First-principles data

[RPBE] diffusion of the pair of substitutional Nb and a vacancy on Al sites along the Σ5 (310)[001] symmetric tilt grain boundary in CsCl-type IrAl (remark: not checked against measurements): E_segr vs the same defect in bulk IrAl (<0 = bound) = -1.27 eV